Simulation summary

## CaSrRa2Br8 (C2/m, #12)
r2SCAN+D4 results
remark: doubtful
mh* (harmonic average over directions): 1.142 m₀

## W7Mo2 (P-3m1, #164), on the lattice of Ti2W7
r2SCAN meta-GGA results
basal-plane resistivity due to electron-phonon scattering at 300 K: 6.133 μΩ-cm
c-axis electron-phonon resistivity at 300 K: 5.702 μΩ-cm
electron-phonon mass enhancement parameter λ: 0.287
conduction-electron mean free path at 300 K: 16.20 nm

## WMgCl6 (R-3, #148)
PBEsol+U results
average DOS within approximately ±0.2 eV of the Fermi level: 1.239 states/eV per atom

## CuCdI3 (C2/m)
SevenNet-0+D3(BJ) (machine-learned potential) results
remark: without LO-TO splitting
top zone-centre optical mode: 180 1/cm

## Cd3MgTe4 (Pmm2, #25), +1.2% shear strain between [001] and [010]
DFT (PBEsol) results
E_strained − E_unstrained: 0.283 meV atom⁻¹
σ_shear: 0.223 GPa

## PbCdK2O4 (P2/m, #10)
DFT-LDA results
remark: doubtful: it includes the strain energy of another functional's geometry
ΔEf: -1.49 eV/atom

## CuMgKSe2 (P2/c, #13)
PET-OMat-S (machine-learned potential) results
bulk modulus: 19 GPa

## Ga2Cu2CaSr (P-3m1, #164)
DFT (PBEsol) results
volume per atom: 21.1 Å³/atom